Calculated properties

We ran transition-state theory on r2SCAN+rVV10 on the reaction O-[C3H9Si]* + Hf(OtBu)4 → O-Hf(OtBu)3* + [C3H9Si]OtBu (Hf(OtBu)4 = tetrakis(tert-butoxo)hafnium) at a full inhibitor layer of (dimethylamino)trimethylsilane (bound by SiMe3(NMe2) + H* → SiC3H9* + C2H7N; 2.5 per nm²) on amorphous HfO₂ surface with an OH density of 6.7 nm⁻² (1.19 nm² cell, gas at 10 Pa) (remark: not checked against measurements; crowded by its periodic images; one patch of a glass that a learned potential made; with estimated vibrations) and found that its log10 of the prefactor of the reaction from the adsorbed state in s⁻¹ (250 °C) is 10.4 and its log10 of the rate constant of the reaction from the adsorbed state in s⁻¹ (250 °C) is -8.9.
When the reaction [C4H9S]* + Ru(chd)(CO)3 → [C4H9S]Ru(chd)(CO)2* + CO (Ru(chd)(CO)3 = tricarbonyl(1,3-cyclohexadiene)ruthenium) at a full inhibitor layer of butanethiol (bound by BuSH → C4H9S* + ½ H2; 6.1 per nm²), less one molecule per cell, on bare Cu(111) surface (1.48 nm² cell) is calculated with r2SCAN+rVV10 (remark: not checked against measurements; from a constrained structure, not a true saddle), the transition-state energy (relative to the separated reactants) is 2.57 eV and the activation barrier (from the adsorbed state) is 3.17 eV.
We ran optB88-vdW//r2SCAN+rVV10 on the reaction MoO2Cl2 → MoO2Cl* + Cl* at a full inhibitor layer of aniline (bound by aniline → C6H6N* + ½ H2; 3.3 per nm²), less one molecule per cell, on bare Ru(10-10) (0.92 nm² cell) (remark: not checked against measurements; from a constrained structure, not a true saddle; its electronic state is in doubt; r2SCAN+rVV10's magnetism here may be an artefact) and found that its transition-state energy (relative to the separated reactants) is -1.64 eV and its activation barrier (from the adsorbed state) is 0.54 eV.
When the reaction Hf(NMe2)4 → Hf(NMe2)3* + NMe2* (Hf(NMe2)4 = tetrakis(dimethylamido)hafnium) at a full inhibitor layer of 1-hexene (bound by BuCHCH2 → C6H11* + ½ H2; 3.4 per nm²), less one molecule per cell, on bare W(110) surface (1.48 nm² cell) is calculated with r2SCAN+rVV10, the Bader charge of the reacting W atom at the transition state is 0.41 e, the Bader charge of the reacting Hf atom at the transition state is 2.32 e and the Bader charge of the reacting N atom at the transition state is -1.15 e.
When the reaction Mo(PhEt)2 → Mo(PhEt)* + PhEt (Mo(PhEt)2 = bis(ethylbenzene)molybdenum) on α-cristobalite SiO2(101) with 4.9 single silanols per nm² (1.63 nm² cell, gas at 10 Pa) is calculated with transition-state theory on HSE06-D3(BJ)//r2SCAN+rVV10 (remark: r2SCAN+rVV10 missed its lab check on sticking probabilities; a lower path may exist; the products lie above the transition state), the log10 of the rate constant of the reaction from the adsorbed state in s⁻¹ (250 °C) is -12.7.
We ran transition-state theory on rev-vdW-DF2//r2SCAN+rVV10 on the reaction MoO2Cl2 → MoO2Cl* + Cl* at a full inhibitor layer of 1,3-diisopropylimidazol-2-ylidene (bound by IiPr → C9H15N2* + ½ H2; 1.7 per nm²), less one molecule per cell, on TiN(100) (clean surface) (1.78 nm² cell, gas at 10 Pa) (remark: not checked against measurements; its electronic state is in doubt; the product can fall back, so it assumes a further step that takes 1 s; with estimated vibrations) and found that its log10 of the net rate per site in s⁻¹, ignoring competing reactions (250 °C) is -5.2, its log10 of the net rate per site in s⁻¹, ignoring competing reactions (400 °C) is -3.8 and its log10 of the net rate per site in s⁻¹, ignoring competing reactions (550 °C) is -2.9.